r²SCAN with HSE06 band edges predicts that a Mg atom occupying an In lattice site in ordered In0.5Al0.5N (I-42d) (remark: further charges may be stable) has a zero-phonon transition energy for electron capture by the q = 0 defect of 1.94 eV, a relaxation energy for electron capture in charge state 0 of 0.58 eV, a mean phonon energy of the q → q − 1 electron-capture transition with q = 0 of 61 meV, a S (Huang–Rhys, lower bound) for e⁻ capture at q = 0 of 9.5, a classical electron capture barrier ΔE_b (initial charge 0) of 0.81 eV and a PL peak position for radiative electron capture by the 0 charge state of 1.37 eV.
DFT (r2SCAN) predicts that the (20-21) facet of Cu1 Er1 Sn1 (P63/mmc) (half a layer of Er termination above Sn) has a γ_surf of 1.39 J/m².
r²SCAN with HSE06 band edges gives a vacant Mg site in Mg3 S2 Se1 (Immm) (site 2a at 0 0 0) (remark: further charges may be stable) a full width at half maximum of the emission band at room temperature for electron capture at charge -1 of 0.46 eV.
r²SCAN with HSE06 band edges predicts that a Mg interstitial in brannerite-type MgV2O6 (remark: further charges may be stable) has a ZPL (h⁺ capture at q = +1) of 2.81 eV, a reorganisation energy λ for hole capture by a centre of charge +1 of 0.44 eV, a mean phonon energy ħω for hole capture at q = +1 of 92 meV, a lower bound on the HR factor for hole capture at charge +1 of 4.8, a classical barrier for nonradiative hole capture in charge state +1 of 3.19 eV and an emission maximum assuming radiative hole capture by a center of charge +1 of 2.37 eV.
DD-RSH-CAM gives a Se-on-Zn antisite in ordered ZnSe0.25S0.75 (P-43m) a transition level ε(1-/2-) measured from the VBM of 2.67 eV and a transition level ε(1-/2-) measured down from the CBM of 1.08 eV.
hybrid DFT (HSE06) gives a statistically disordered mixed crystal of PtSe1.771S0.229 (P-3m1) a computed band gap of 0.18 eV.
r²SCAN+rVV10 with HSE06 band edges predicts that β-PbO (Pbcm) has a Fermi-level limit for hole doping measured upward from the top of the valence band of 0.65 eV and an n-type doping limit below the CBM of -0.04 eV.
hybrid DFT (HSE06) gives vacancy-assisted diffusion of substitutional Cl on O sites in θ-Al2O3 (q=+3) (remark: r2SCAN's value in the smaller cell, where this and the later corrections are taken, differs from the larger cell's by 0.23 eV; this method missed its lab check) a migration energy E_m parallel to [0 1 0] of 2.44 eV.
hybrid DFT (HSE06) predicts that vacancy-assisted diffusion of substitutional F on N sites in wurtzite GaN (q=+3) (remark: The guest and the vacancy have formal charges of one sign, so they may repel, and be kept together only by the definition; this method missed its lab check) has a migration energy barrier E_m within the (0 0 1) plane of 3.42 eV.
hybrid DFT (HSE06) gives an I atom occupying a Se lattice site in gamma-GaSe (R3m) (site 3a at 0 0 0.29) (remark: further charges may be stable) a transition level ε(1+/1-) measured from the VBM of 1.39 eV and a transition level ε(1+/1-) measured down from the CBM of 0.44 eV.
DFT (r2SCAN) predicts that the (001) surface of Ca2In9Ga (P4/mmm) (ending in Ca over In) has an electron work function of 2.92 eV.
DFT (r2SCAN) predicts that a neutral O vacancy in Sr2GdO4 (Pbam) (site 4g at 0.23 0.05 0, O-rich) has an unrelaxed defect formation energy of 2.57 eV and a net magnetic moment change Δμ of 2 μ_B.
DFT (r2SCAN) gives the (010) facet of O10 Sn2 Ti3 (Cmm2) (5 O termination above Ti6Sn4O10) an E_CBM − E_SS (lowest unoccupied surface state) of 0.25 eV and a mean of the two principal surface stresses (tension positive) of 1.1 N/m.
DFT (r2SCAN) predicts that the (001) surface of K3CaHP2O8 (C2/m) (ending in half a plane of KH over O, from the bulk band edges) has an electron affinity (EA) of -0.34 eV.
hybrid DFT (HSE06) gives a Mg atom occupying a Cu lattice site in chalcopyrite CuGaSe2 (I-42d) (remark: further charges may be stable) a transition level ε(1+/0) measured from the VBM of 1.41 eV and a transition level ε(1+/0) measured down from the CBM of 0.01 eV.
hybrid DFT (HSE06) gives the (110) facet of Mg1 N2 V1 (P2/c) (N termination above Mg, from the bulk band edges) an ionization energy of 4.84 eV.
DFT (r2SCAN) gives the (001) facet of Co1 Fe1 In2 La6 (I4mm) (Fe termination above La4Co) an electron work function of 3.10 eV.
r²SCAN+rVV10 predicts that the (10-1) facet of Ba1 P2 (P21/c) (Ba termination above P, from the bulk band edges) has an electron affinity (EA) of 3.17 eV.
DFT (r2SCAN) predicts that the (110) facet of Cu1 Mg4 Y1 (Cmmm) (half a layer of Mg termination above Mg and Mg) has an electron work function of 3.50 eV.
DFT (r2SCAN) predicts that Y2Fe2O7 (Fd-3m) has a net magnetization of 0.73 μB per atom.
r²SCAN with HSE06 band edges gives N on O's site in ZnC2O4 (P21/c) (site 4e at 0.2 0.2 0.82, in the growth that favours it most) (remark: further charges may be stable) a formation energy (E_F = E_g/2) of 2.46 eV.
r²SCAN+U gives the (021) facet of Ni1 O6 Ru1 Sr1 (C2) (O termination above 2 O) an electron work function of 6.44 eV.
hybrid DFT (HSE06) gives the (001) facet of CsMgCl3·6H2O (C2/c) (half a layer of CsCl2 termination above H, from the bulk band edges) an electron affinity (EA) of 1.13 eV.
hybrid DFT (HSE06) predicts that a vacant Te site in Ca2 Sr1 Te3 (Immm) (site 4j at 0.5 0 0.17) (remark: further charges may be stable) has a transition level ε(2+/1+) measured from the VBM of 1.23 eV, a transition level ε(2+/1+) measured down from the CBM of 1.10 eV, a transition level ε(1+/0) measured from the VBM of 2.02 eV and a transition level ε(1+/0) measured down from the CBM of 0.31 eV.